[DFT (r2SCAN)] zinc-blende SiGe in F-43m, B on Ge's site next to Sb on Si's site, an ordered alloy, charge 0, C3v symmetry, atom: the defect's B, with 3 Si and 1 Sb as neighbours: highest single-atom vibrational wavenumber with all other atoms frozen = 567 cm⁻¹, Einstein wavenumber along the intermediate principal axis (all other atoms fixed) = 567 cm⁻¹, Einstein-oscillator wavenumber ν̃_E for one atom vibrating along its axis of smallest force constant in an otherwise rigid lattice = 492 cm⁻¹
[r2SCAN+rVV10] a-InGaZnO4 (6.9 OH/nm²), band of the bend of OH bonded to Si (one mode per cell) at the reacting site after the step O-SiH3* + H2O → O-SiH2(OH)* + H2 (earlier: SiH3(NiPr2) binds at O-H and loses NiPr2 as HNiPr2), supercell cross-section 1.2 nm² (remark: such values missed their lab check in r2SCAN+rVV10; one small patch, and a learned potential made the glass; the product may have lower forms): harmonic frequency = 1213 cm⁻¹, harmonic wavenumber with deuterium substituted for hydrogen = 881 cm⁻¹
[r2SCAN on r2SCAN+rVV10 geometries] hydroxylated monoclinic HfO2(-111), with 2.3 terminal OH and 2.3 bridging OH per nm², C atom (in C12H30N4W; bonded to N and 3 C; C-N 1.51 Å, C-C 1.53 to 1.54 Å) of reacted W(NtBu)2(NMe2)2 (turned into C12H31N4OW (with OH from the slab, on Hf and O)), coverage 0.57 per nm² (remark: other products may be lower): ground-state Bader charge of C = 0.38 e, Q_Bader of C (final state, incl. core-hole charge) = -0.68 e, adsorbate's uptake of Bader electrons in response to core ionisation (overstates the charge transfer) = 0.18
[DFT (r2SCAN)] Ca at a Σ = 7 (321)[-111] symmetric tilt boundary in BCC Mo, solute coverage of one atom per 0.93 nm² (remark: this method missed its lab check): impurity segregation energy from substitutional solution in bulk molybdenum, energetically most favourable site (negative if bound) = -1.78 eV
[PBEsol ΔSCF on r2SCAN+rVV10 geometries] pristine NiSi(010) in the Pnma setting with b as the smallest lattice parameter, Hf atom (bonded to 3 N and 5 C) of intact adsorbed HfCp(NMe2)3, coverage 0.44 × 10¹⁴ cm⁻² (remark: its lab check passed, but had no case like this; the thin slab distorts; the surface is metastable, as it has a lower form; its calibration, in a metal, may not carry over; less sure for a transition metal in a compound): Hf 4f7/2 binding energy (referenced to the Fermi level, calibrated to one measured line) = 15.89 eV
[r2SCAN with HSE06 band edges] gallium aluminum phosphide Ga3AlP4 in No. 215, substitutional Y on the Ga site, chemically ordered alloy, elemental reservoirs (Δμi = 0 for all species) (remark: not converged with the cell's size; not checked against measurements): ΔHf (EF = E_VBM + Eg/2) = -0.24 eV, equilibrium charge state for a mid-gap Fermi level = 0.00 e
[LAK on r2SCAN geometries] a-InGaZnO (In:Ga:Zn = 1:4:1), In atom (bonded to 5 O; 3.87 Å from the defect) at an O vacancy (charge 0; the missing O was bonded to 3 Ga; nearest metals Ga at 1.4 Å, Ga at 1.7 Å, Ga at 2.4 Å, Ga at 3.5 Å and In at 3.6 Å) (remark: such values missed their lab check, which had only other elements; a learned potential made the glass): QCC C_Q for In-115 = 122 MHz
[DFT (r2SCAN)] rhodium silicide RhSi in No. 62, Ge diffusion via vacancies, Si-substitutional, in a pair with V_Si, axes chosen so that c > a > b (remark: this method missed its lab check): Q at fixed vacancy concentration = 0.98 eV
[TASK] N-for-O substitution near the SiO2/Si3N4 interface, a-SiO2 side, 0.3 Å from interface 2, site with 2 Si nearest neighbors (remark: one site in one model; the same calculation in HSE06 missed its lab check): effective correlation energy U_eff at charge state 0 = 2.23 eV
[r2SCAN-D4/SMD//B3LYP-D4 with 12 explicit outer waters] dissociation of [Ru(HSO4)(H2O)5]⁺ into [Ru(SO4)(H2O)5] and H⁺ in aqueous solution, ligand, in any protonation state: sulfate (remark: the same calculation in ωB97M-V/SMD missed its lab check; the method's mean absolute error on like measurements is 2.6 log units): negative base-10 logarithm of the acid dissociation constant at 25 °C = -1.9
[PBEsol on r2SCAN geometries] hafnium nitride HfN in No. 225, La solute, chemical potentials bounded by the elemental phases or spontaneous vacancy formation, competing compounds not considered (remark: the same calculation in r2SCAN missed its lab check): equilibrium activation energy for diffusion by the Hf vacancy mechanism, relative to its most stable site (Hf-rich limit) = 6.48 eV, equilibrium activation energy Q for diffusion via Hf vacancies in the N-rich limit, measured from its lowest-energy site = 4.59 eV
[DFT (LDA)] antipolar Pbca phase of ZrO2 with Ga substituted on 12.5% of the cation sites and 3.12% of the O sites vacant for charge compensation, lattice-matched to the polar phase's (111) plane under -2% biaxial strain, own minimum-energy orientation, cation disorder from a single Zr28Ga4O62 SQS (remark: not checked against measurements): shortest lattice parameter of the pseudocubic cell = 4.954 Å, intermediate edge length of the pseudocubic cell = 5.002 Å, max(apc, bpc, cpc) = 5.142 Å
[binary-encounter-Bethe (BEB) theory on G0W0 levels//ωB97X-D3(BJ)] gaseous SbH2(OEt), name: ethoxodihydridoantimony (remark: not checked against measurements): E(σ_max) for electron-impact ionization = 69 eV
[RPBE] diamond-cubic Ge in Fd-3m, P on Ge's site next to Si on Ge's site, at the measured lattice, charge +1, C3v symmetry, local vibrational mode: the 3rd highest of 3, 2-fold degenerate: harmonic mode frequency ω (64-site supercell, Brillouin zone sampled at one point) = 330 cm⁻¹
[hybrid DFT (HSE06)] rock salt MgO, substitutional Pd on the Mg site, charge -1, spin 1/2, about D4h symmetry, nucleus: Pd with 6 O at 2.24 to 2.38 Å, part of the defect and with the most spin (remark: transition-metal guests' couplings missed their lab check; the orbital term is left out, and may be large): smallest principal ¹⁰⁵Pd hyperfine interaction constant by absolute value = 75.3 MHz, ¹⁰⁵Pd principal hyperfine constant A2 (middle in magnitude) = 75.3 MHz, ¹⁰⁵Pd principal hyperfine coupling of largest magnitude = 212 MHz, core-polarisation contribution to the isotropic ¹⁰⁵Pd hyperfine constant = 27.2 MHz
[DD-PBE0 on HSE06 geometries] tetragonal rutile SnO2, substitutional vanadium on the Sn site, charge 0, spin 1/2, about D2h symmetry, nucleus: Sn with 6 O at 2.05 to 2.08 Å, 3.17 Å from the atom with the most spin, mean of 2 alike: spin density integrated over the atom's Voronoi cell = 0.009 electrons
[DFT (r2SCAN)] amorphous gallium zinc oxide with an atomic Ga:Zn ratio of 1:2, O atom (bonded to 2 Ga and 2 Zn; 2.91 Å from the defect) at an O vacancy holding two H (charge +2; as one H on metal and a hydroxyl; the missing O was bonded to 2 Ga and 1 Zn; nearest metals Ga at 1.9 Å, Ga at 1.9 Å, Ga at 2.9 Å, Zn at 3.0 Å and Zn at 3.3 Å) (remark: not checked against measurements; a learned potential made the glass; without the cell's charged background, about 0.2 eV higher per unit of positive charge; with the core hole its sign may differ): O 1s binding energy shift in the initial-state approximation, relative to the O mean in the pristine film = -0.21 eV, O 1s binding energy shift without final-state effects, relative to the same atom in the absence of the defect = -0.05 eV
[PBEsol at r2SCAN's lattice] zinc blende GaAs, Li–C complex (Li_i–C_As), charge 0, C3v symmetry, local vibrational mode: the 2nd highest of 4, 2-fold degenerate: harmonic mode frequency ω (64-site supercell, Brillouin zone sampled at one point) = 523 cm⁻¹
[r2SCAN-D4//ωB97X-D3(BJ)] the product complex of the gas-phase protolysis SiH3N(CH3)2 + CH3C(O)OH → SiH3OC(CH3)(O) + HN(CH3)2, singlet (remark: not checked against measurements): 298 K enthalpy referenced to the isolated reactants = -72.6 kJ/mol
[r2SCAN+rVV10] hydroxylated α-cristobalite SiO2(101) (4.9 OH/nm², single silanols), etch step (*O)3SiCl + HCl(g) + H2O(g) → (*O)2SiCl2 + *OH + H2O(g) (HCl breaking the Si-O back bond, with H2O as the proton's relay), supercell cross-section 1.63 nm²: Si-Cl distance at the transition state (a bond that the reaction forms) = 2.16 Å, O-H distance at the TS (shorter of the two bonds formed) = 0.97 Å, O-H distance at the TS (longer of the two bonds formed) = 1.18 Å, scissile Cl–H bond length in the transition structure = 2.62 Å, scissile O–H bond length in the transition structure = 1.25 Å, scissile Si–O bond length in the transition structure = 1.78 Å
[DD-r2SCAN] alpha-Al2O3 in R-3c, Ga on Al's site next to interstitial H, net spin 0 μB at charge +1 and 1 μB at charge 0, in a metastable form at charge 0 (remark: one charge is never the lowest (negative U); such values missed their lab check): E(q = +1, Req of q = 0) − E(q = +1, Req of q = +1) = 2.09 eV, SHR in charge state +1, from the geometry of charge state 0 = 35, 1D effective phonon energy ħΩ, charge +1, +1/0 CCD = 54 meV, 1D effective phonon energy ħΩ, charge 0, +1/0 CCD = 50 meV, emission bandwidth at 0 K for hole capture by a center of charge 0 = 0.77 eV
[r2SCAN on r2SCAN+rVV10 geometries] clean (100) surface of TiN, Cl atom (in CH3AlCl; bonded to Al, and to Ti of the surface) of the adsorbed product of the step AlMe2Cl → AlMeCl* + Me*, coverage 0.86 × 10¹⁴ cm⁻² (remark: the program warned about the relaxation's electronic state; the product may have lower forms): ground-state Bader charge of Cl = -0.83 e, Q_Bader of Cl (final state, incl. core-hole charge) = -0.11 e, adsorbate's uptake of Bader electrons in response to core ionisation (overstates the charge transfer) = 0.62
[r2SCAN ΔSCF on r2SCAN+rVV10 geometries] clean Co(0001) surface, surface Co atom (bonded to 9 Co, and to 2 C of the adsorbate; 0.1 Å above the adsorbate-free surface's top heavy atom; one of 2 alike) beside intact adsorbed Pt(MeCp)Me3, coverage 1.19 × 10¹⁴ cm⁻² (remark: its lab check passed, but had no case like this; its calibration, in a metal, may not carry over; at best metastable, as a reacted form is lower; about the mean of a spin-split line): Co 2p3/2 binding energy (referenced to the Fermi level, calibrated to one measured line) = 778.26 eV
[DD-r2SCAN] diamond cubic Si in No. 227, Si–Sb complex (Si_i–Sb_Si), most stable geometry for each charge state: lowest principal value of the force dipole tensor at defect charge q = 0 (positive when it dilates the crystal) = 6.3 eV, median of the three elastic dipole tensor eigenvalues for the defect with charge 0 (positive when the crystal tends to expand) = 9.0 eV, highest principal component of the elastic dipole tensor, P_max (charge state 0, positive for expansion of the host) = 30.0 eV